| Crystal | Space group | Functional | Result | expt. |
|---|---|---|---|---|
| alpha-cadmium chromate | - | r²SCAN | calculated density 4.41 g cm⁻³; energy above the lowest-energy combination of other phases -109 meV per atom; crystal binding energy relative to isolated atoms 4.36 eV/atom | density = 4.5 g/cm³ (orthorhombic, 298 K) |
| Ti$_{5}$GeSi$_{2}$ | I4/mcm, no. 140 | r²SCAN | calculated density 4.91 g cm⁻³; energy above the lowest-energy combination of other phases 31 meV per atom; crystal binding energy relative to isolated atoms 5.33 eV/atom; DOS at the Fermi level 0.67 per eV per atom | - |
| AgCu$_{2}$TaSe$_{4}$ | P$\bar{4}$2m, no. 111 | r²SCAN | calculated density 6.09 g cm⁻³; energy above the lowest-energy combination of other phases -7 meV per atom; crystal binding energy relative to isolated atoms 4.16 eV/atom | - |
| Pd$_{17}$In$_{4}$Se$_{4}$ | I4/m, no. 87 | r²SCAN | calculated density 10.23 g cm⁻³; energy above the lowest-energy combination of other phases 21 meV per atom; crystal binding energy relative to isolated atoms 4.01 eV/atom; DOS at the Fermi level 0.48 per eV per atom | - |